crystal, space group, case, theory, remark, result
SrB2S4, P21/c, "S on B's site, site 4e at 0.27 0.73 0.82", DD-RSH-CAM, further charges may be stable, transition level above valence band (+3/+2) 0.72 eV; transition level below conduction band (+3/+2) 3.76 eV; transition level above valence band (+2/+1) 1.15 eV; transition level below conduction band (+2/+1) 3.34 eV; transition level above valence band (+1/0) 1.19 eV; transition level below conduction band (+1/0) 3.30 eV
hexagonal BN, -, vacancy on the nitrogen sublattice (V_N), DD-RSH-CAM, "The perfect crystal gains by a distortion that a defect or a carrier set off in another calculation, so it is probably unstable at 0 K, and these numbers are for the undistorted form", transition level above valence band (+1/0) 4.08 eV; transition level below conduction band (+1/0) 2.02 eV; transition level above valence band (0/-1) 5.12 eV; transition level below conduction band (0/-1) 0.97 eV
Sr2ScGaS5, #36, gallium antisite on the scandium site (Ga_Sc), DD-RSH-CAM, -, transition level above valence band (+2/0) 0.76 eV; transition level below conduction band (+2/0) 2.80 eV; transition level above valence band (0/-1) 3.06 eV; transition level below conduction band (0/-1) 0.50 eV; transition level above valence band (-1/-2) 3.24 eV; transition level below conduction band (-1/-2) 0.32 eV
baddeleyite-type HfO2, -, calcium–nitrogen defect pair (Ca_Hf–N_O), PBE0, -, transition level above valence band (+3/+2) 1.27 eV; transition level above valence band (+2/+1) 2.11 eV; transition level above valence band (+1/0) 2.42 eV; transition level above valence band (0/-2) 2.83 eV; transition level above valence band (-2/-3) 2.90 eV
CdSb-type ZnSb, -, germanium-on-antimony substitution (Ge_Sb), HSE06, -, transition level above valence band (0/-1) 0.00 eV; transition level below conduction band (0/-1) 0.62 eV
BaSiO3, #19, hydrogen at an interstitial site (H_i), DD-RSH-CAM, -, transition level above valence band (+1/-1) 6.06 eV; transition level below conduction band (+1/-1) 2.55 eV
Cs2Ba3Cu2Sb2S10, #12, "fluorine-on-sulfur substitution (F_S), site 8j at 0.17 0.26 0.23", HSE06, further charges may be stable, transition level above valence band (+1/-1) 0.91 eV; transition level below conduction band (+1/-1) 1.50 eV; transition level above valence band (-1/-3) 1.75 eV; transition level below conduction band (-1/-3) 0.66 eV
HfZrO4, Pc, "Ga on Hf's site next to a vacancy of O, an ordered alloy", r²SCAN, -, transition level above valence band (+2/+1) -0.13 eV; transition level above valence band (+1/-1) 2.95 eV; transition level above valence band (-1/-2) 4.27 eV; transition level above valence band (-2/-3) 4.37 eV